[PBEsol ΔSCF on r2SCAN+rVV10 geometries] clean GaN(10-10) slab, I atom (bonded to Ga of the surface) of reacted SiH2I2 (split into H2ISi (on Ga and N) and I (on Ga)), θ = 1.01 nm⁻² (remark: its lab check passed, but had no case like this; other products may be lower): I 3d5/2 binding energy (referenced to the vacuum level of the adsorbate-free surface, calibrated to one measured line) = 624.58 eV
[PBEsol ΔSCF on r2SCAN+rVV10 geometries] pristine Cu(111), I atom (bonded to C, and to 3 Cu of the surface) of intact adsorbed CF3I, θ = 1.14 nm⁻² (remark: its lab check passed, but had no case like this): EB(I 3d5/2) (EF = 0, calibrated to one experimental line) = 620.19 eV